Sn3N4 (tritin tetranitride) in R-3m was studied in DFT-r2SCAN (remark: doubtful; without LO-TO splitting), where its top optical phonon equals 656 cm-1.
Sc2TeSe in P-6m2 (+3% uniaxial strain along [0001]) was studied in HSEsol, where its calculated band gap equals 0.00 eV.
Nb2AuC in P6_3/mmc was studied in PET-OMAD-S (machine-learned potential), where its volume equals 14.6 Å³/atom.
CdAg5 in F-43m was studied in r2SCAN-L, where its volume equals 19.5 Å³/atom.
Within DFT-r2SCAN, RbCrS2 in R3m is found to have a largest spin moment on one atom of 2.982 μB.
Within DFT-r2SCAN, TaMoW8 in P-1 is found to have a lowest optical phonon at the zone centre (negative if imaginary) of 134.4 cm⁻¹.
VFeF6 in R-3 ((0001) plane strained biaxially by +2%, remaining dimensions unchanged) was studied in DFT-r2SCAN (remark: without LO-TO splitting), where its top optical phonon equals 550 cm-1.
TiIrNiZn in I-4m2 was studied in DFT-PBEsol, where its lowest optical phonon at the zone centre (negative if imaginary) equals 157.8 cm⁻¹, its resistivity from phonons at 300 K (in the basal plane) equals 49.37 μΩ cm, its resistivity from phonons at 300 K (along c) equals 4.786 μΩ cm, its electron-phonon coupling constant λ equals 0.212 and its electrons' mean free path at 300 K equals 9.977 nm.
Within r2SCANh, RbRhS2 in R-3m (lattice fixed to that of KRhS2) is found to have a calculated smallest direct gap of 2.223 eV.
LN-type zinc tin trioxide (+2.25% [0001] uniaxial strain) was studied in r2SCAN+D3(BJ)-ATM, where its lowest optical phonon at the zone centre (negative if imaginary) equals 106.3 cm⁻¹, its mean electronic relative permittivity equals 4.328 and its long-wavelength refractive index (mean over directions) equals 2.080.
Within DFT-PBEsol, Bi2Se3 (bismuth triselenide) in P2_1/m ((100) plane strained biaxially by -3%) (remark: doubtful) is found to have a static permittivity of 45.9. When unstrained Bi2Se3 (R-3m) is measured, the static permittivity is 113 (in the basal plane).
Within DFT-PBEsol, ordered Mg0.5Zn0.5Se in Pmn2_1 is found to have a static permittivity of 8.6.
Mg2Cd2HgTe5 in Imm2 ((100) plane strained biaxially by -1.6%) was studied in MACE-MPA-0 (machine-learned potential), where its energy relative to the unstrained cell equals 3.252 meV/atom and its mean in-plane stress, positive in tension equals -0.903 GPa.
Within MS-PBEl, HfWCu in P4/nmm is found to have a density of states within about 0.2 eV of the Fermi level of 0.449 states/eV per atom.
Within DFT-HSE06, Ti2MoGa in P4/mmm is found to have a lowest optical phonon at the zone centre (negative if imaginary) of 161.8 cm⁻¹.
Within HISS+SOC, BaAuZn2Ga in Imm2 (at 2 gigapascals) is found to have a calculated band gap of 0.00 eV.
Ga2Al5P4Sb3 in R3m was studied in r2SCAN+rVV10, where its volume equals 23.8 Å³/atom.
Within DFT-HSE06, K5H4F in R-3m (+3.6% shear deformation between [0001] and [11-20]) (remark: without LO-TO splitting) is found to have a top optical phonon of 806 cm-1.
Ru5Ge in P2/m (+1% [010] uniaxial strain) was studied in DFT-r2SCAN, where its longest distance from Ge to its first shell of neighbours equals 2.768 Å and its mean transverse strain equals -0.347 %.
Within DFT-r2SCAN, CdHg3STe3 in Amm2 is found to have a lattice constant a of 4.525 Å, a lattice constant b of 9.068 Å, a lattice constant c of 12.82 Å, a density of 7.128 g/cm³, a mean distance to the nearest neighbour of 2.708 Å and a mean distance from Hg to its 4 nearest neighbours of 2.786 Å.
Within PET-MAD-S 1.6 (machine-learned potential), K2TeI6 (potassium hexaiodotellurate(IV)) in Fm-3m is found to have a volume of 43.7 Å³/atom.
Within DFT-PBEsol, CuIrS2 in R-3m is found to have a bulk modulus of 128 GPa.
Within DFT-PBEsol, WV2TaC4 in R3m is found to have a calculated band gap of 0.00 eV.
Within r2SCAN+SOC, Ba2La4SO7 in R3m ((0001) plane strained biaxially by +4.5%) is found to have a calculated band gap of 3.80 eV.
ordered Al2Se0.5S2.5 in P1 was studied in PBE0, where its calculated band gap equals 4.71 eV.
ordered AgCl0.75Br0.25 in I-42m (+1.5% [001] uniaxial strain, lateral dimensions fixed) was studied in DFT-r2SCAN, where its mean distance to the nearest neighbour equals 2.619 Å, its shortest distance from Ag to its first shell of neighbours equals 2.605 Å and its longest distance from Ag to its first shell of neighbours equals 2.713 Å.
Within B3LYP, BaPbF6 (barium hexafluoroplumbate(IV)) in R-3m is found to have a calculated band gap of 5.49 eV.
AlSb3S2Se4 in Cm was studied in LMBJ, where its mean electron mass equals 0.65 m_e.
Within DFT-r2SCAN, ordered Mo0.25W0.75 in Immm ((010) plane strained biaxially by -1%) is found to have a lowest optical phonon at the zone centre (negative if imaginary) of 136.9 cm⁻¹.
Within MACE-MPA-0 (machine-learned potential), Cd3InGa2Sb3S3 in Cm is found to have a volume of 29.1 Å³/atom.
InGaPSb in P3m1 (+2.25% shear strain between [0001] and [1-100]) was studied in MACE-MPA-0 (machine-learned potential), where its energy relative to the unstrained cell equals 0.969 meV/atom and its shear stress equals 0.489 GPa.
RuNiGe2 in P4/mmm was studied in DFT-r2SCAN, where its volume equals 13.1 Å³/atom.